{"compound": "tetragonal Sr2NiO3F", "space_group": "P4/nmm, No. 129", "method": "rMGGAC", "magnetic moment [μB/atom]": 0.14}
{"compound": "Al3N2P", "space_group": "Cmc21", "method": "PET-OMAD-S (machine-learned potential)", "bulk modulus [GPa]": 148}
{"compound": "hexagonal WSe2", "space_group": "P-6m2, No. 187", "system": "pressure: 1 GPa", "method": "MS-PBEl", "electron effective mass [m_e]": 0.51}
{"compound": "Pb2CdHgSe4", "space_group": "P3m1", "method": "DFT-r2SCAN", "volume [Å³/atom]": 33.8}
{"compound": "orthorhombic Mo2CAs", "space_group": "Pmm2, No. 25", "method": "DFT-PBEsol", "volume [Å³/atom]": 13.0}
{"compound": "orthorhombic V2Al", "space_group": "Fmmm, No. 69", "method": "DFT-PBEsol", "density [g/cm³]": 5.237, "mean distance to the nearest neighbour [Å]": 2.550, "lattice constant a [Å]": 3.122, "lattice constant b [Å]": 4.172, "lattice constant c [Å]": 12.55, "shortest distance from V to another atom [Å]": 2.523}
{"compound": "V3WC4", "space_group": "P4/mmm", "method": "DFT-PBEsol", "remark": "without LO-TO splitting", "highest zone-center phonon [cm-1]": 724}
{"compound": "monoclinic MnAu6Ag2", "space_group": "C2/m, No. 12", "method": "DFT (LDA)", "density of states within about 0.2 eV of the Fermi level [states/eV per atom]": 0.324, "spin polarisation near the Fermi level [%]": -8.78, "largest spin moment on one atom [μB]": 3.889}